Computed values

When the iron cobalt nickel boride FeCoNi₂B₄ [Pm] (-1.5% uniaxial strain along [100]) is calculated with LDA, the computed band gap is 0.00 eV.

When SbIn₃Te₆ [P2₁/m] is calculated with HSE06, the computed band gap is 0.90 eV.

We ran r2SCAN on Ta₂SnSi₃C₆ [P1] and found that its computed band gap is 0.00 eV.

When Th₂NAsO [P3m1] is calculated with HSE06, the computed band gap is 1.49 eV.

When U₂Ru₂Ga intermetallic [P4/mbm] is calculated with PBEsol, the computed band gap is 0.00 eV.

We ran HSE06 on the hafnium carbide HfC₁₂ [Fm3̄m] and found that its computed band gap is 0.00 eV.

When Au₄SnGeSb₂ [P2/m] is calculated with HSE06, the computed band gap is 0.00 eV.

When Sr₂CaMgCu₄Sb₄ [C2/m] (+0.5% biaxial strain in the (001) plane) is calculated with HSE06, the computed band gap is 0.00 eV.

When Pb₂CaB₆O₁₂ [R3̄] (-2.25% biaxial strain in the (0001) plane) is calculated with revM11, the computed band gap is 10.54 eV.

We ran PBE0 on the lead hafnium zirconium oxide Pb₂Hf₂ZrO₈ [C2/m] and found that its computed band gap is 5.23 eV.

We ran TASK on BePb3S3Se [Pmmm] and found that its computed band gap is 0.00 eV.

We ran HSE06+D3(BJ) on HfZr2STe5 [Cm] (+0.5% biaxial strain in the (001) plane) and found that its computed band gap is 0.00 eV.

When MnRh₂In intermetallic [P4/mmm] (-1% biaxial strain in the (001) plane) is calculated with PBEsol+DMFT, the computed band gap is 0.00 eV.

When In3Ga2As3Sb2 [I-4m2] (-1.6% uniaxial strain along [100]) is calculated with HSE06, the computed band gap is 0.21 eV.

When the copper indium manganese selenide Cu₂InMnSe₄ [I4̄2m] is calculated with HSE06, the computed band gap is 0.00 eV.

When In₃Se₂S [P3m1] (at 1.5 GPa) is calculated with rev-vdW-DF2, the computed band gap is 0.33 eV.